Calculated properties

When Nb4V2C3N3 (space group P3m1) (under biaxial strain of +1% in the (11-20) plane) is calculated with DFT-PBEsol, the (11-20) out-of-plane strain is -0.834 %.